{"formula": "Nb4Au", "sg": "C2/m", "xc": "LDA", "average DOS within approximately ±0.2 eV of the Fermi level [states/eV per atom]": 0.923}
{"formula": "Ta2WB2", "sg": "P4/mbm", "case": "(100) slab, thickness t = 9.1 Å", "xc": "PBEsol", "average DOS within approximately ±0.2 eV of the Fermi level [states/eV per atom]": 0.519}
{"formula": "MgS2", "sg": "Pa-3", "xc": "r2SCAN", "formation energy per atom [eV per atom]": -1.13}
{"formula": "InGa2Bi3", "sg": "P2/m", "xc": "MACE-MPA-0 (machine-learned potential)", "remark": "doubtful", "atomic volume [Å^3/atom]": 27.6}